{"compound": "TaVO5", "space_group": "Pmn21", "system": "(100) surface, 3.8 Å film", "method": "PBEsol", "calculated bandgap [eV]": 2.19}
{"compound": "t-tellurium", "system": "(0001)-oriented surface, 14.0 Å film", "method": "HSE06", "E_vac − E_F [eV]": 4.72, "observed": "Te (P3121): work function = 4.7 eV (polycrystal, preferred literature value)"}